First-principles data

C12H6Se6 in C2/c, monoclinic, at 2 GPa
functional: HSE06+D3(BJ)
remark: doubtful: the cell isn't fully relaxed
calculated minimum vertical band gap: 1.604 eV

In1 K1 O2 in R-3m, rhombohedral, on the lattice of AgInO2
functional: ωB97X
calculated minimum vertical band gap: 7.420 eV

O5 Sb1 Sr1 V1 in P-1, triclinic
functional: hybrid DFT (HSE06)
calculated minimum vertical band gap: 3.785 eV

Rh4Sb4SeS3 in R3, +1.5% biaxial strain in the (0001) plane
functional: DFT (r2SCAN)
calculated minimum vertical band gap: 1.320 eV